With r²SCAN+rVV10 with HSE06 band edges, we obtain for Pt(001) on top of BeO(112̄0) an electron barrier of 5.84 eV.
Calculations on the BaTiO₃/Sr₀.₅Pb₀.₅Zr₀.₂₅Sn₀.₇₅O₃ heterojunction, (001) orientation, at the in-plane lattice constant of BaTiO₃ with a dielectric-dependent hybrid + spin-orbit coupling (remark: this method failed a lab check: barrier for electrons) yield an electron barrier from the first layer into the second of 1.414 eV.
With r2SCAN, we obtain for crystalline IrNb deposited on amorphous Al₂O₃, interfacial oxygen 2 nm⁻² (remark: a learned potential made the glass; this method failed its lab check) an effective work function of 4.554 eV.
With r²SCAN+rVV10 with HSE06 band edges, we obtain for the R3̄m LiPb(112̄0)/Immm K₂PtS₂(011) interface (remark: this method failed a lab check: a barrier's change between two metals on one substrate) an electron barrier of 0.90 eV and a hole barrier of 1.51 eV.